[r2SCAN+rVV10] α-cristobalite SiO2(101) with a single-silanol density of 4.9 nm⁻², band of the antisymmetric Si-C stretch of CH3 bonded to Si (mixed with the motion of the slab's own bonds; rock of CH3 bonded to Si; 2 modes per cell) at the reacting site before the step O-SiMe3* + SiCl4 → O-SiCl3* + SiMe3Cl (earlier: SiMe3(NMe2) binds at O-H and loses NMe2 as HNMe2), 1.6 nm² cell: mean length of the stretching bonds = 1.859 Å, Cartesian force constant between the bond's two atoms (along the bond) = 15.3 eV/Å²
[rev-vdW-DF2] H-passivated Si(100)-2×1 surface made up of H–Si–Si–H dimers, band of the symmetric C-H stretch of CH3 bonded to N (2 modes per cell) at the reacting site after the step Si-H* + Mo(NtBu)2(NMe2)2 → Si-Mo(NtBu)2(NMe2)* + HNMe2, 1.2 nm² cell (remark: the product may have lower forms): mean length of the stretching bonds = 1.108 Å